DFT results

C5 N3 Ti16 in No. 8, neutral vacant N site (Va_N) by r2SCAN meta-GGA -> net moment change per monovacancy (ΔM_vac) 0.00 μ_B
stannite silver zinc tin sulfide, neutral vacant S site (Va_S) by r2SCAN meta-GGA -> net moment change per monovacancy (ΔM_vac) 0.00 μ_B
Pb1 Tb2 Te1 in No. 141, neutral vacant Te site (Va_Te) by r2SCAN+rVV10 (remark: 4f moments left out) -> net moment change per monovacancy (ΔM_vac) 0.00 μ_B
Ba1 Bi2 O6 in No. 162, neutral vacant Bi site (Va_Bi) by r2SCANh -> net moment change per monovacancy (ΔM_vac) 1 μ_B
niobium germanium carbide MAX phase, neutral vacant C site (Va_C) by r2SCAN meta-GGA -> net moment change per monovacancy (ΔM_vac) 0.00 μ_B
chromium gallium carbide in No. 194, neutral vacant Ga site (Va_Ga) by r2SCAN meta-GGA -> net moment change per monovacancy (ΔM_vac) 2.69 μ_B
NaLiGe4O9 in Pca21, neutral O vacancy by HSE06 hybrid DFT -> net moment change per monovacancy (ΔM_vac) 0.00 μ_B
Au1 Bi1 Cl6 in No. 2, neutral vacant Cl site (Va_Cl) by r2SCAN+rVV10 -> net moment change per monovacancy (ΔM_vac) 1 μ_B